Computed values

* cristobalite-like GeSe2 [I-42d], Ti on Ge's site: r²SCAN+rVV10 with HSE06 band edges (remark: a charge may not be stable; this method missed its lab check on levels) zero-phonon energy for hole capture at a centre of charge -1 1.67 eV, Franck-Condon shift dFC for capture of a hole by a center of charge -1 0.14 eV, emission linewidth at 300 K for hole capture by the -1 charge state 0.20 eV
* cubic TiSrO₃, Mo interstitial (Moᵢ): DD-RSH-CAM (remark: a lower state may be missing; this method missed its lab check on levels) zero-phonon energy for hole capture at a centre of charge +4 2.37 eV, Franck-Condon shift dFC for capture of a hole by a center of charge +4 1.41 eV, average phonon energy for hole capture in charge state +4 65 meV, classical energy barrier for hole capture by multiphonon emission at charge +4 0.16 eV, peak photon energy emitted if hole capture by the +4 charge state is radiative 0.96 eV, emission linewidth at 300 K for hole capture by the +4 charge state 0.77 eV
* 2H-MoTe₂, Si dopant on a Mo site (SiMo): HSE06 zero-phonon energy for hole capture at a centre of charge -1 0.62 eV, Franck-Condon shift dFC for capture of a hole by a center of charge -1 0.11 eV, average phonon energy for hole capture in charge state -1 14 meV, lower bound on the Huang–Rhys factor S for hole capture in charge state -1 7.5, classical energy barrier for hole capture by multiphonon emission at charge -1 0.62 eV, peak photon energy emitted if hole capture by the -1 charge state is radiative 0.51 eV
* beta-Ga₂O₃ [No. 12], Au dopant on a Ga site (AuGa), on the 4i site with 6 O neighbours at a mean 2.00 Å: r²SCAN with HSE06 band edges zero-phonon energy for hole capture at a centre of charge 0 2.26 eV, Franck-Condon shift dFC for capture of a hole by a center of charge 0 0.98 eV, average phonon energy for hole capture in charge state 0 46 meV, lower bound on the Huang–Rhys factor S for hole capture in charge state 0 21.5, classical energy barrier for hole capture by multiphonon emission at charge 0 0.42 eV, emission linewidth at 300 K for hole capture by the 0 charge state 0.59 eV
* wurtzite ZnO, Ag interstitial (Agᵢ): DD-RSH-CAM (remark: a lower state may be missing; this method missed its lab check on levels) zero-phonon line for electron capture in charge state +2 3.30 eV, reorganization energy for electron capture by the q = +2 defect 0.86 eV, mean phonon energy of the q → q − 1 electron-capture transition with q = +2 46 meV, S (Huang–Rhys, lower bound) for e⁻ capture at q = +2 18.7, configuration-coordinate crossing-point barrier for electron capture by the +2 charge state 1.71 eV, vertical emission energy for radiative electron capture by the +2 state 2.43 eV
* orthorhombic Ta₃N₅, Cu interstitial (Cuᵢ): r²SCAN with HSE06 band edges (remark: a lower state may be missing) zero-phonon line for electron capture in charge state +2 1.70 eV, reorganization energy for electron capture by the q = +2 defect 0.46 eV, mean phonon energy of the q → q − 1 electron-capture transition with q = +2 59 meV, S (Huang–Rhys, lower bound) for e⁻ capture at q = +2 7.7, configuration-coordinate crossing-point barrier for electron capture by the +2 charge state 0.84 eV, emission FWHM at 300 K for electron capture in charge state +2 0.43 eV
* zinc-blende AlAs [No. 216], Sb dopant on an Al site (SbAl): DD-RSH-CAM zero-phonon line for electron capture in charge state +2 1.17 eV, reorganization energy for electron capture by the q = +2 defect 0.26 eV, mean phonon energy of the q → q − 1 electron-capture transition with q = +2 31 meV, S (Huang–Rhys, lower bound) for e⁻ capture at q = +2 8.4, configuration-coordinate crossing-point barrier for electron capture by the +2 charge state 0.78 eV, vertical emission energy for radiative electron capture by the +2 state 0.91 eV
* Al₇BN₈ [No. 8], Hf dopant on an Al site (HfAl), an ordered alloy, on the 4b site with 4 N neighbours at a mean 1.90 Å: r²SCAN with HSE06 band edges (remark: a lower state may be missing; this method missed its lab check on levels) zero-phonon energy for hole capture at a centre of charge 0 3.84 eV, Franck-Condon shift dFC for capture of a hole by a center of charge 0 1.18 eV, average phonon energy for hole capture in charge state 0 79 meV, lower bound on the Huang–Rhys factor S for hole capture in charge state 0 14.9, classical energy barrier for hole capture by multiphonon emission at charge 0 1.50 eV, emission linewidth at 300 K for hole capture by the 0 charge state 0.76 eV